First-principles data

ordered Cd0.6Zn0.4Te0.2Se0.8 (Imm2, orthorhombic), (010) face by r2SCAN+rVV10 → γ_surf 0.5 J/m^2
AgFe2GaTe4 (I-42m, tetragonal), (101) face by r2SCAN+rVV10 → γ_surf 0.5 J/m^2
Ni3Sn4 (C2/m, monoclinic), (10-1) face, without spin polarization by GGA-PBEsol → γ_surf 1.1 J/m^2
LiSCN (Pnma), (211) surface by r2SCAN+rVV10 → γ_surf 0.3 J/m^2
alpha-BeO, (11-20) face by r²SCAN → γ_surf 1.6 J/m^2
MgZr2Ag (P4/mmm), (001) surface by r²SCAN → γ_surf 1.4 J/m^2
Cu2HgSiSeS3 (Cm, monoclinic), (010) face by r²SCAN → γ_surf 0.5 J/m^2
ordered ZnSnSb0.5P1.5 (C2, monoclinic), (001) face by r²SCAN → γ_surf 0.7 J/m^2
Hf2TcZn (Fm-3m), (100) surface by r²SCAN → γ_surf 2.4 J/m^2
BeGeN2 (Pna21, orthorhombic), (210) face by r²SCAN (remark: may be polar) → γ_surf 2.3 J/m^2
MgSnN2 (Pna21), (110) surface by r²SCAN → γ_surf 1.8 J/m^2
NbFe6Ge6 (P6/mmm, hexagonal), (10-10) face by r²SCAN → γ_surf 1.5 J/m^2
SrPd4Si (Pnma, orthorhombic), (111) face by r²SCAN → γ_surf 1.2 J/m^2
RbZn4As3 (P4/mmm, tetragonal), (001) face by r²SCAN → γ_surf 0.3 J/m^2
Hf3Cu4 (I4/mmm, tetragonal), (110) face by r²SCAN → γ_surf 1.8 J/m^2
SrWN3 (P21/c, monoclinic), (103) face by r²SCAN (remark: perhaps lowered by a distortion) → γ_surf 1.0 J/m^2
V3Cr2Ga (P-3m1, trigonal), (10-12) face, without spin polarization by GGA-PBEsol → γ_surf 3.0 J/m^2
Heusler Co2MnSb (Fm-3m), (311) surface by r²SCAN → γ_surf 1.9 J/m^2
Si3Te2S (P-3m1, trigonal), (01-12) face by r2SCAN+rVV10 (remark: perhaps lowered by a distortion) → γ_surf 0.3 J/m^2
Na2CuP (Cmcm, orthorhombic), (110) face by r2SCAN+rVV10 → γ_surf 0.6 J/m^2
Sc4Ir3 (R-3), (3-1-21) surface by r²SCAN → γ_surf 1.5 J/m^2
MnCoSi2 (P21, monoclinic), (20-1) face by r²SCAN → γ_surf 1.8 J/m^2
HfSe2S (P21/m), (10-3) surface by r²SCAN (remark: perhaps lowered by a distortion) → γ_surf 0.1 J/m^2
pilsenite (Bi4Te3), (10-17) face by r2SCAN+rVV10 → γ_surf 0.4 J/m^2